[HSE06 on r2SCAN geometries] In-Ga-Zn oxide (amorphous, 3:2:1 metal atomic ratio), O atom (bonded to 2 In and 1 Ga at 1.84 to 2.15 Å), defect-free, quenched sample 3 (remark: such values missed their lab check; a learned potential made the glass): C_Q (e²qQ/h) of ¹⁷O = 4.87 MHz